First-principles data

At the PBEsol level, the phosphorus interstitial in Mo<sub>3</sub>Si [No. 223] (remark: not checked against measurements; a host atom left its site as it relaxed) shows a formation energy relative to the most stable P site in the extreme Mo-rich limit, where a native defect has zero formation energy of 7.02 eV, a formation energy relative to the most stable P site in the extreme Si-rich limit, where a native defect has zero formation energy of 4.77 eV and an E<sub>f</sub> − E<sub>f</sub>,min for P sites at mid-range chemical potentials of 5.62 eV. At the RPBE level, a phosphorus substitutional on silicon in TiSi<sub>2</sub> [No. 70] (a shortest, b intermediate, c longest) (remark: not checked against measurements) shows a formation energy relative to the most stable P site in the extreme Ti-rich limit, where a native defect has zero formation energy of 0.00 eV, a formation energy relative to the most stable P site in the extreme Si-rich limit, where a native defect has zero formation energy of 0.00 eV and an E<sub>f</sub> − E<sub>f</sub>,min for P sites at mid-range chemical potentials of 0.00 eV. According to r2SCAN, a substitutional phosphorus atom in Au [No. 225] (remark: not checked against measurements) has a formation energy relative to the most stable P site of 0.00 eV. According to RPBE, the phosphorus interstitial in Cu [No. 225] (remark: not checked against measurements; a host atom left its site as it relaxed; may not be converged with the cell's size) has a formation energy relative to the most stable P site of 1.84 eV. At the RPBE level, P on Si's site in NiSi [Pnma] (remark: not checked against measurements) shows a formation energy relative to the most stable P site in the extreme Ni-rich limit, where a native defect has zero formation energy of 0.00 eV, a formation energy relative to the most stable P site in the extreme Si-rich limit, where a native defect has zero formation energy of 0.04 eV and an E<sub>f</sub> − E<sub>f</sub>,min for P sites at mid-range chemical potentials of 0.00 eV.